Computed values

We ran r2SCAN+rVV10 on Ba2SbCl in R-3m, no. 166 and found that its magnetization M is 0.00 μB per atom. When Cr3Si in Pm-3n is calculated with GGA-PBEsol, the magnetization M is 0.00 μB per atom. When BaPtIn3 in I4mm, no. 107 is calculated with r²SCAN, the magnetization M is 0.00 μB per atom. When NaZnSb in P63mc is calculated with r²SCAN, the magnetization M is 0.00 μB per atom.